First-principles data

Task: estimate the hybrid DFT (HSE06) result for orthorhombic Na$_4$AgI$_5$ (sodium silver iodide) (space group Immm).
Answer: lattice parameter a 4.528 angstrom, lattice parameter b 6.431 angstrom, lattice constant c 22.66 angstrom, D$_{calc}$ 4.199 g/cm^3 and mean nearest-neighbour (NN) spacing 3.171 angstrom

Task: estimate the DFT (r2SCAN) result for orthorhombic GeC (space group Imm2).
Answer: lattice parameter a 3.235 angstrom, lattice parameter b 9.559 angstrom, lattice constant c 4.718 angstrom, D$_{calc}$ 5.780 g/cm^3 and mean nearest-neighbour (NN) spacing 1.799 angstrom

Q: What does rVV10 give for monoclinic NbWS$_4$ (niobium tungsten sulfide) (space group P2/m)?
A: The lattice parameter a is 5.751 angstrom, the lattice parameter b is 3.317 angstrom, the lattice constant c is 6.430 angstrom, the D$_{calc}$ is 5.763 g/cm^3, the mean nearest-neighbour (NN) spacing is 2.466 angstrom and the conventional unit cell angle β is 108.0 deg.

Task: estimate the DFT (r2SCAN) result for orthorhombic Cu$_2$GeS$_3$ (space group Imm2).
Answer: lattice parameter a 3.748 angstrom, lattice parameter b 11.10 angstrom, lattice constant c 5.277 angstrom, D$_{calc}$ 4.474 g/cm^3, mean nearest-neighbour (NN) spacing 2.247 angstrom and mean Ge–neighbor distance (4 nearest neighbors) 2.285 angstrom
In the lab, Cu2GeS3 (β, cubic, F-43m) shows a density of 4.36 g/cm³ (calculated from X-ray cell).

Q: What does DFT (r2SCAN) give for trigonal K$_3$HCl$_2$ (space group P$\bar{3}$m1) (-0.75% uniaxial deformation along [11$\bar{2}$0])?
A: The lattice parameter a is 4.317 angstrom, the lattice constant c is 10.65 angstrom, the D$_{calc}$ is 1.836 g/cm^3, the mean nearest-neighbour (NN) spacing is 3.025 angstrom, the smallest first-neighbour distance of chlorine is 3.114 angstrom and the maximum first-shell Cl–neighbour separation r$_{max}$ is 3.118 angstrom.

Task: estimate the DFT (PBEsol) result for trigonal GaAl$_2$As$_3$ (gallium aluminum arsenide) (space group P3m1) ((11$\bar{2}$0) in-plane biaxial strain of +1.6%).
Answer: lattice parameter a 4.061 angstrom, lattice constant c 10.00 angstrom, D$_{calc}$ 4.102 g/cm^3, mean nearest-neighbour (NN) spacing 2.472 angstrom, smallest first-neighbour distance of gallium 2.475 angstrom and maximum first-shell Ga–neighbour separation r$_{max}$ 2.494 angstrom

Task: estimate the DFT (r2SCAN) result for cubic Cu$_2$O (copper oxide) (space group Pn$\bar{3}$m).
Answer: lattice parameter a 4.258 angstrom, D$_{calc}$ 6.157 g/cm^3, mean nearest-neighbour (NN) spacing 1.844 angstrom, smallest first-neighbour distance of copper 1.844 angstrom and maximum first-shell Cu–neighbour separation r$_{max}$ 1.844 angstrom
Experiment gives it a = 4.26 Å (cubic) and a density of 6 g/cm³ (cubic).

Q: What does DFT (r2SCAN) give for rhombohedral GaAl$_2$B$_2$Sb$_5$ (space group R3m) (-0.5% uniaxial deformation along [0001])?
A: The lattice parameter a is 4.106 angstrom, the lattice constant c is 50.62 angstrom, the D$_{calc}$ is 5.083 g/cm^3, the mean nearest-neighbour (NN) spacing is 2.446 angstrom, the smallest first-neighbour distance of gallium is 2.569 angstrom and the maximum first-shell Ga–neighbour separation r$_{max}$ is 2.614 angstrom.

Task: estimate the DFT (r2SCAN) result for ScIrGa2 (space group Cmcm) (at 3 GPa).
Answer: lattice parameter a 4.189 angstrom, lattice parameter b 9.586 angstrom, lattice constant c 6.511 angstrom, D$_{calc}$ 9.569 g/cm^3, mean nearest-neighbour (NN) spacing 2.578 angstrom and smallest first-neighbour distance of iridium 2.524 angstrom

Task: estimate the DFT (r2SCAN) result for orthorhombic Ca-Pd-Ni-Zn compound Ca$_2$PdNiZn (space group Imm2) (pressurized to 20 GPa).
Answer: lattice parameter a 3.988 angstrom, lattice parameter b 7.935 angstrom, lattice constant c 5.207 angstrom, D$_{calc}$ 6.262 g/cm^3, mean nearest-neighbour (NN) spacing 2.513 angstrom and smallest first-neighbour distance of palladium 2.494 angstrom

Task: estimate the DFT (r2SCAN) result for rhombohedral InGa$_2$B$_2$As$_5$ (space group R3m) (pressurized to 3 GPa).
Answer: lattice parameter a 3.772 angstrom, lattice constant c 47.35 angstrom, D$_{calc}$ 5.555 g/cm^3, mean nearest-neighbour (NN) spacing 2.230 angstrom, smallest first-neighbour distance of indium 2.498 angstrom and maximum first-shell In–neighbour separation r$_{max}$ 2.563 angstrom

Task: estimate the hybrid DFT (HSE06) result for Zn2CdHgS3Se (space group Pm) (+1.2% biaxial strain in the (001) plane).
Answer: lattice parameter a 6.727 angstrom, lattice parameter b 4.060 angstrom, lattice constant c 6.963 angstrom, D$_{calc}$ 5.404 g/cm^3, mean nearest-neighbour (NN) spacing 2.433 angstrom and smallest first-neighbour distance of cadmium 2.559 angstrom

Task: estimate the hybrid DFT (HSE06) result for AuBiOTe (space group Cmme).
Answer: lattice parameter a 5.742 angstrom, lattice parameter b 5.799 angstrom, lattice constant c 10.41 angstrom, D$_{calc}$ 10.53 g/cm^3, mean nearest-neighbour (NN) spacing 2.517 angstrom and smallest first-neighbour distance of oxygen 2.365 angstrom

Q: What does r2SCAN+rVV10 give for rhombohedral Sn$_3$TeSe$_5$ (space group R3) ((0001) in-plane biaxial strain of +1.5%)?
A: The lattice parameter a is 6.813 angstrom, the lattice constant c is 18.70 angstrom, the D$_{calc}$ is 5.822 g/cm^3, the mean nearest-neighbour (NN) spacing is 2.748 angstrom, the smallest first-neighbour distance of tin is 2.726 angstrom and the maximum first-shell Sn–neighbour separation r$_{max}$ is 2.918 angstrom.

Task: estimate the DFT (r2SCAN) result for orthorhombic Ag-In-Sn compound AgInSn (space group Pmc2$_1$).
Answer: lattice parameter a 3.025 angstrom, lattice parameter b 6.758 angstrom, lattice constant c 6.827 angstrom, D$_{calc}$ 8.124 g/cm^3 and mean nearest-neighbour (NN) spacing 2.947 angstrom

Q: What does DFT (r2SCAN) give for CrRu2Zn (space group Fm-3m) (at 10 GPa)?
A: The lattice parameter a is 5.840 angstrom, the D$_{calc}$ is 10.65 g/cm^3, the mean nearest-neighbour (NN) spacing is 2.529 angstrom and the average Cr-site bond length (8 nearest neighbors) is 2.529 angstrom.

Task: estimate the DFT (r2SCAN) result for rhombohedral Bi ((11$\bar{2}$0) in-plane biaxial strain of -1.6%).
Answer: lattice parameter a 4.493 angstrom, lattice constant c 12.17 angstrom, D$_{calc}$ 9.659 g/cm^3, mean nearest-neighbour (NN) spacing 3.062 angstrom, smallest first-neighbour distance of bismuth 3.062 angstrom and maximum first-shell Bi–neighbour separation r$_{max}$ 3.604 angstrom
As measured, unstrained Bi (trigonal, R-3m) has a = 4.55, c = 11.86 Å. As measured, unstrained Bi (α, R-3m) has a density of 9.808 g/cm³.

Task: estimate the DFT (r2SCAN) result for ZrTi2O6 (space group Cm) (at 5 GPa).
Answer: lattice parameter a 9.745 angstrom, lattice parameter b 3.623 angstrom, lattice constant c 6.569 angstrom, D$_{calc}$ 4.639 g/cm^3, mean nearest-neighbour (NN) spacing 1.873 angstrom and smallest first-neighbour distance of zirconium 2.041 angstrom
Experimentally, ZrTi2O6 (srilankite, Pbcn) at ambient pressure has a density of 4.77 g/cm³.

Task: estimate the r2SCAN+rVV10 result for monoclinic SnSeS$_4$ (space group P2/m) (pressurized to 4 GPa).
Answer: lattice parameter a 5.529 angstrom, lattice parameter b 3.581 angstrom, lattice constant c 6.115 angstrom, D$_{calc}$ 4.470 g/cm^3, mean nearest-neighbour (NN) spacing 2.513 angstrom and smallest first-neighbour distance of tin 2.541 angstrom

Task: estimate the DFT (r2SCAN) result for cubic NaAg$_3$TiS$_4$ (sodium silver titanium sulfide) (space group P$\bar{4}$3m).
Answer: lattice parameter a 6.023 angstrom, D$_{calc}$ 3.972 g/cm^3 and mean nearest-neighbour (NN) spacing 2.452 angstrom

Q: What does DFT (r2SCAN) give for trigonal Sc$_3$N$_2$ (scandium nitride) (space group P$\bar{3}$m1) ((0001) in-plane biaxial strain of +1.5%)?
A: The lattice parameter a is 3.259 angstrom, the lattice constant c is 7.878 angstrom, the D$_{calc}$ is 3.732 g/cm^3, the mean nearest-neighbour (NN) spacing is 2.215 angstrom, the smallest first-neighbour distance of scandium is 2.191 angstrom and the maximum first-shell Sc–neighbour separation r$_{max}$ is 2.309 angstrom.

Q: What does DFT (r2SCAN) give for Hf2ZrTaN4 (space group P3m1)?
A: The lattice parameter a is 3.101 angstrom, the lattice constant c is 10.98 angstrom, the D$_{calc}$ is 12.45 g/cm^3 and the mean nearest-neighbour (NN) spacing is 2.233 angstrom.

Q: What does DFT (r2SCAN) give for trigonal Ca-Ag compound Ca$_3$Ag$_2$ (space group P$\bar{3}$m1)?
A: The lattice parameter a is 5.201 angstrom, the lattice constant c is 6.359 angstrom, the D$_{calc}$ is 3.746 g/cm^3 and the mean nearest-neighbour (NN) spacing is 3.142 angstrom.

Q: What does DFT (r2SCAN) give for CsRbTe (space group P4/nmm) (+3% biaxial strain in the (001) plane)?
A: The lattice parameter a is 6.372 angstrom, the lattice constant c is 8.542 angstrom, the D$_{calc}$ is 3.313 g/cm^3, the mean nearest-neighbour (NN) spacing is 3.814 angstrom, the smallest first-neighbour distance of rubidium is 3.768 angstrom and the maximum first-shell Rb–neighbour separation r$_{max}$ is 3.768 angstrom.